Calculated properties

formula & symmetry & case & functional & result \\
\hline
Y₆PdBi₂ & P-62m & (10-10) surface plane, t_film = 7.2 Å & hybrid DFT (HSE06) & work function 3.0 eV \\
SrP & P-62m & Se at the P position (site 1 of 2), site fraction 1/18 & hybrid DFT (HSE06) & theoretical largest gap near EF 0.473 eV; theoretical energy gap between occupied and unoccupied states 0.000 eV \\
FrAg₂CuS₂ & C2/m & - & hybrid DFT (HSE06) & theoretical band gap Eg 3.0 eV \\
pyrite-type PdN2 & Pa-3 & Na substituting for Pd, 1 in 8 & DFT (r2SCAN) & theoretical largest gap near EF 0.352 eV; theoretical energy gap between occupied and unoccupied states 0.000 eV \\